Computed values

We ran r2SCAN on SrMg6Si2 (P4/mmm) and found that its ⟨q_Bader⟩(Sr) is 1.36 e, its ⟨q_Bader⟩(Mg) is 0.57 e and its ⟨q_Bader⟩(Si) is -2.38 e.
When HfRh6As4 (P-6m2) is calculated with r2SCAN, the ⟨q_Bader⟩(Hf) is 1.84 e, the ⟨q_Bader⟩(Rh) is -0.27 e and the ⟨q_Bader⟩(As) is -0.06 e.
When Sc2Ti2Sn2O (I4/mmm) is calculated with r2SCAN, the ⟨q_Bader⟩(Sc) is 1.48 e, the ⟨q_Bader⟩(Ti) is 1.12 e, the ⟨q_Bader⟩(Sn) is -1.84 e and the ⟨q_Bader⟩(O) is -1.52 e.
When K2NpPuSe4 (P2/m) is calculated with r2SCAN+rVV10, the ⟨q_Bader⟩(K) is 0.80 e, the ⟨q_Bader⟩(Np) is 1.81 e, the ⟨q_Bader⟩(Pu) is 1.73 e and the ⟨q_Bader⟩(Se) is -1.28 e.